{"compound": "Na2HPS4", "space_group": "P1, #1", "method": "HSE06+BSE", "E_b^exc of the direct-exciton ground state [eV]": 0.938, "BSE refractive index at 589 nm": 2.135}
{"compound": "TlHCl2", "space_group": "R-3m", "method": "HSE06+BSE", "E_b^exc of the direct-exciton ground state [eV]": 0.752, "lowest dipole-allowed exciton energy [eV]": 4.341, "BSE refractive index at 589 nm": 1.981}
{"compound": "Ag2ScF5", "space_group": "Immm, #71", "system": "at 3 GPa", "method": "HSE06+BSE", "E_b^exc of the direct-exciton ground state [eV]": 1.334}
{"compound": "SrGeV2O8", "space_group": "C2/m", "method": "HSE06+BSE", "E_b^exc of the direct-exciton ground state [eV]": 1.587, "lowest dipole-allowed exciton energy [eV]": 3.735, "BSE refractive index at 589 nm": 2.000}
{"compound": "Fr2NaAlF6", "space_group": "Fm-3m", "method": "HSE06+BSE", "E_b^exc of the direct-exciton ground state [eV]": 1.134, "BSE refractive index at 589 nm": 1.599}
{"compound": "Al2ZrO5", "space_group": "Cmcm, #63", "method": "HSE06+BSE", "E_b^exc of the direct-exciton ground state [eV]": 1.121, "lowest dipole-allowed exciton energy [eV]": 5.567, "BSE refractive index at 589 nm": 1.946}
{"compound": "K2HfCl2I4", "space_group": "C2/m, #12", "system": "+1.2% uniaxial strain along [001]", "method": "G0W0+BSE", "E_b^exc of the direct-exciton ground state [eV]": 1.017, "lowest dipole-allowed exciton energy [eV]": 3.528, "BSE refractive index at 589 nm": 1.970}
{"compound": "CaLa2VO6", "space_group": "R-3", "method": "HSE06+BSE", "remark": "doubtful", "E_b^exc of the direct-exciton ground state [eV]": 1.996, "lowest dipole-allowed exciton energy [eV]": 2.497}
{"compound": "KRb3Cl4F4", "space_group": "Amm2", "system": "+5.4% shear strain between [001] and [100]", "method": "HSE06+BSE", "E_b^exc of the direct-exciton ground state [eV]": 3.255, "lowest dipole-allowed exciton energy [eV]": 3.871}
{"compound": "smithsonite (zinc carbonate)", "system": "-1% biaxial strain in the (11-20) plane", "method": "HSE06+BSE", "E_b^exc of the direct-exciton ground state [eV]": 1.574, "lowest dipole-allowed exciton energy [eV]": 6.054, "BSE refractive index at 589 nm": 1.843, "lab value": "unstrained ZnCO3 (R-3c): refractive index = 1.7"}
{"compound": "HfSnS4", "space_group": "I-4", "method": "G0W0+BSE", "E_b^exc of the direct-exciton ground state [eV]": 0.419, "lowest dipole-allowed exciton energy [eV]": 3.034, "BSE refractive index at 589 nm": 2.378}
{"compound": "cubic ceria", "system": "+2.4% uniaxial strain along [110]", "method": "HSE06+BSE", "remark": "doubtful", "E_b^exc of the direct-exciton ground state [eV]": 0.417, "lowest dipole-allowed exciton energy [eV]": 3.191, "BSE refractive index at 589 nm": 2.744, "lab value": "unstrained CeO2 (cubic, Fm-3m): refractive index = 2.2 (at 5000 nm)"}
{"compound": "tetragonal strontium hafnate", "space_group": "I4/mcm, #140", "system": "-0.75% biaxial strain in the (110) plane", "method": "HSE06+BSE", "E_b^exc of the direct-exciton ground state [eV]": 0.556, "BSE refractive index at 589 nm": 2.132}
{"compound": "Sr2ZrPbO6", "space_group": "P21/c", "method": "HSE06+BSE", "E_b^exc of the direct-exciton ground state [eV]": 0.566, "BSE refractive index at 589 nm": 2.239}
{"compound": "nitrogen dioxide", "space_group": "Im-3, #204", "system": "at 1 GPa", "method": "HSE06+BSE", "E_b^exc of the direct-exciton ground state [eV]": 3.701, "lowest dipole-allowed exciton energy [eV]": 3.300}
{"compound": "CaHfN2", "space_group": "I-42d, #122", "method": "HSE06+BSE", "E_b^exc of the direct-exciton ground state [eV]": 0.424, "lowest dipole-allowed exciton energy [eV]": 3.257, "BSE refractive index at 589 nm": 2.546}